crystal & system & functional & remark & result \\
\hline
BF3 on NH-terminated TiN(111), with 1 ML NH in the next-layer N sites & coverage 1.08 per nm², intact & r2SCAN+rVV10 & an idealized termination & sum of the net atomic Bader charges over the adsorbate -0.12 e; ΔΦ 1.89 eV \\
CH3C(C)CH adsorbed on N-precovered Ru(0001) with 3.9 N atoms per nm² & 1.02 nm² cell & rev-vdW-DF2 & the layer rearranges into a higher form than its reference, and a lower one may exist; the search may have missed a lower arrangement of the layer & Bader net charge Q_ads -0.65 e; Δφ on adsorption -0.56 eV; ω_max of the adsorbate (harmonic) 3030 cm-1 \\
atomic Ir adsorbed on Al/Ir-terminated IrAl(110) & - & rev-vdW-DF2 & - & Bader net charge Q_ads -1.11 e; adsorption-induced work function shift Δφ for a surface area of 1.02 nm² per adsorbate -0.16 eV; ω_max of the adsorbate (harmonic) 146 cm-1 \\
Pt(PF3)3/PtSi(011), Si-terminated, axes b < a < c & - & rev-vdW-DF2 & - & Bader net charge Q_ads -0.29 e; adsorption-induced work function shift Δφ for a surface area of 1.58 nm² per adsorbate -0.01 eV; ω_max of the adsorbate (harmonic) 851 cm-1 \\
Ti(OMe)4 adsorbed on bare Rh(111) & coverage 1.01 per nm², intact & r2SCAN+rVV10 & - & sum of the net atomic Bader charges over the adsorbate -0.16 e; ΔΦ -1.05 eV \\
Mo(321) with adsorbed HCO & - & rev-vdW-DF2 & - & Bader net charge Q_ads -1.19 e; adsorption-induced work function shift Δφ for a surface area of 1.11 nm² per adsorbate 0.05 eV; ω_max of the adsorbate (harmonic) 2939 cm-1 \\
NH/Co(0001), clean surface & coverage 1.19 per nm², intact & r2SCAN+rVV10 & - & sum of the net atomic Bader charges over the adsorbate -0.82 e; ΔΦ -0.36 eV; absolute Hirshfeld spin moment of the adsorbate 0.20 μB \\
CO2 adsorbed on Al/Ni-terminated NiAl(110) precovered with 4.3 CO per nm² & 0.94 nm² cell & rev-vdW-DF2 & - & Bader net charge Q_ads -1.44 e; Δφ on adsorption 0.28 eV; ω_max of the adsorbate (harmonic) 1305 cm-1 \\
ethylene glycol adsorbed on bare Cu(111) & coverage 1.14 per nm², intact & r2SCAN+rVV10 & - & sum of the net atomic Bader charges over the adsorbate -0.02 e; ΔΦ -0.61 eV \\
AlBrCl on the γ-TiAl(110) surface terminated by Al & - & rev-vdW-DF2 & - & Bader net charge Q_ads -0.79 e; adsorption-induced work function shift Δφ for a surface area of 1.37 nm² per adsorbate 0.31 eV; ω_max of the adsorbate (harmonic) 386 cm-1 \\
SiH2Cl on Si-terminated tetragonal MoSi2(112) with 19.4 preadsorbed Mo atoms per nm² & 1.24 nm² cell & rev-vdW-DF2 & an adsorbed state may be short-lived & Bader net charge Q_ads -0.64 e; Δφ on adsorption 0.46 eV; ω_max of the adsorbate (harmonic) 1404 cm-1 \\
CF3COOH on the hydroxylated (001) facet of anatase-phase TiO2 carrying 4.7 terminal OH groups per nm² & coverage 0.78 per nm², intact & r2SCAN+rVV10 & the real surface's reconstruction is left out & sum of the net atomic Bader charges over the adsorbate -0.03 e; adsorption-induced vacuum level shift 0.26 eV \\
SiH2Cl2 adsorbed on Ni-terminated δ-Ni2Si(100) (axes b < a < c) precovered with 2.9 CH2CHCH2 per nm² & 1.05 nm² cell & rev-vdW-DF2 & the layer rearranges into a higher form than its reference, and a lower one may exist & Bader net charge Q_ads -0.22 e; Δφ on adsorption 0.33 eV; ω_max of the adsorbate (harmonic) 1660 cm-1 \\
O3 adsorbed on bare cubic TaN(100), distorted & coverage 0.65 per nm², intact & r2SCAN+rVV10 & the thin slab distorts; the surface is metastable, as it has a lower form; at best metastable, as a reacted form is lower in r2SCAN+rVV10 & sum of the net atomic Bader charges over the adsorbate -1.28 e; ΔΦ 0.59 eV \\
NO on H-terminated Si0.5Ge0.5(100)-(2×1), with one H per dimer atom & coverage 0.82 per nm², intact & r2SCAN+rVV10 & one random arrangement of the alloy; at best metastable, as a reacted form is lower in r2SCAN+rVV10 & sum of the net atomic Bader charges over the adsorbate -0.11 e; adsorption-induced vacuum level shift 0.07 eV; absolute Hirshfeld spin moment of the adsorbate 0.95 μB \\
SiH3(OH)-adsorbed α-cristobalite SiO2 (101) surface, 4.9 single silanol groups/nm² & coverage 0.61 per nm², intact & r2SCAN+rVV10 & - & sum of the net atomic Bader charges over the adsorbate 0.02 e; adsorption-induced vacuum level shift -0.19 eV \\
MeOH adsorbed on fluorinated monoclinic HfO2(001), with 7.6 bridging F per nm² & coverage 0.95 per nm², intact & r2SCAN+rVV10 & one of several forms of this termination; the surface is metastable, as it has a lower form & sum of the net atomic Bader charges over the adsorbate 0.06 e; adsorption-induced vacuum level shift -0.64 eV \\
AlBrI3 adsorbed on Al/Sc-terminated Al3Sc(111) & - & rev-vdW-DF2 & some starts fell apart, so it may be short-lived & Bader net charge Q_ads -0.72 e; adsorption-induced work function shift Δφ for a surface area of 1.16 nm² per adsorbate 0.50 eV; ω_max of the adsorbate (harmonic) 413 cm-1 \\
SiH2OC(CH3)(CHC(CH3)(O)) surface species on Ni(111) & - & rev-vdW-DF2 & some starts fell apart, so it may be short-lived & Bader net charge Q_ads -0.31 e; adsorption-induced work function shift Δφ for a surface area of 0.85 nm² per adsorbate -0.86 eV; ω_max of the adsorbate (harmonic) 3062 cm-1 \\
H atom adsorbed on the clean Al(111) surface & coverage 0.91 per nm² & r2SCAN+rVV10 & some Bader basins are ill defined & sum of the net atomic Bader charges over the adsorbate -0.99 e \\
SiH2I2 bound to hydroxylated bixbyite-phase Y2O3(111), areal density of bridging OH 3.1/nm² & coverage 0.52 per nm², intact & r2SCAN+rVV10 & at best metastable, as a reacted form is lower in r2SCAN+rVV10 & sum of the net atomic Bader charges over the adsorbate -0.03 e; adsorption-induced vacuum level shift 1.02 eV \\
GeCl4 adsorbed on bare Ge(100), with buckled dimers (p(2×2)) & coverage 0.78 per nm², intact & r2SCAN+rVV10 & at best metastable, as a reacted form is lower in r2SCAN+rVV10 & sum of the net atomic Bader charges over the adsorbate -0.04 e; adsorption-induced vacuum level shift -0.20 eV \\
ring-C6 adsorbed on Ru/Si-terminated CsCl-type RuSi(110) & ring-C6: a ring of bare carbon atoms & rev-vdW-DF2 & the surface itself rearranges & Bader net charge Q_ads -3.38 e; adsorption-induced work function shift Δφ for a surface area of 0.97 nm² per adsorbate -0.35 eV; ω_max of the adsorbate (harmonic) 1223 cm-1 \\
adsorbed CO on clean MgO(100) & coverage 0.71 per nm², intact & r2SCAN+rVV10 & - & sum of the net atomic Bader charges over the adsorbate -0.07 e; adsorption-induced vacuum level shift -0.03 eV \\
SiCl adsorbed on (100)-oriented, Co/Si-terminated CoSi after prior adsorption of 10.2 O atoms per nm² & 1.17 nm² cell & rev-vdW-DF2 & the surface itself rearranges; the layer rearranges into a lower form than its reference; an adsorbed state may be short-lived; the layer has a lower arrangement that the search missed; may include a further rebuilding of the surface & Bader net charge Q_ads 0.37 e; Δφ on adsorption -0.11 eV; ω_max of the adsorbate (harmonic) 592 cm-1 \\
BuOH adsorbed on bare α-MoO3(010) & coverage 0.77 per nm², intact & r2SCAN+rVV10 & - & sum of the net atomic Bader charges over the adsorbate 0.04 e; adsorption-induced vacuum level shift -0.43 eV \\
CH3CH2CH adsorbed on Si-terminated TaSi2(10-12) & - & rev-vdW-DF2 & - & Bader net charge Q_ads -1.30 e; adsorption-induced work function shift Δφ for a surface area of 1.53 nm² per adsorbate -0.30 eV; ω_max of the adsorbate (harmonic) 3013 cm-1 \\
CH2N/HfSi(210) (Si termination, lattice parameters b < c < a) & - & rev-vdW-DF2 & - & Bader net charge Q_ads -1.53 e; adsorption-induced work function shift Δφ for a surface area of 1.07 nm² per adsorbate 0.02 eV; ω_max of the adsorbate (harmonic) 3055 cm-1 \\
Al(hfac)(CH3) adsorbed on Al-terminated θ-CuAl2(001) & hfac: hexafluoroacetylacetonate & rev-vdW-DF2 & - & Bader net charge Q_ads -2.46 e; adsorption-induced work function shift Δφ for a surface area of 1.83 nm² per adsorbate 0.36 eV; ω_max of the adsorbate (harmonic) 3061 cm-1 \\
CH4 on the bare (010) surface of orthorhombic NiSi (Pnma, b the shortest lattice parameter) & coverage 0.89 per nm², intact & r2SCAN+rVV10 & the thin slab distorts; the surface is metastable, as it has a lower form & sum of the net atomic Bader charges over the adsorbate -0.02 e; ΔΦ -0.18 eV \\
Mo((CH3)3CN)2(N(CH3)2)(NH) adsorbed on Mo/N-terminated β-Mo2N(001) & - & rev-vdW-DF2 & the program warned about an electronic state & Bader net charge Q_ads -1.56 e; adsorption-induced work function shift Δφ for a surface area of 1.62 nm² per adsorbate -0.83 eV; ω_max of the adsorbate (harmonic) 3387 cm-1 \\
ZrCp(NMe2)3 adsorbed on bare Ti(0001) & coverage 0.84 per nm², intact & r2SCAN+rVV10 & the slab's magnetism is unchecked; the slab's magnetism is probably much exaggerated; at best metastable, as a reacted form is lower in r2SCAN+rVV10; some Bader basins are ill defined & sum of the net atomic Bader charges over the adsorbate -2.18 e \\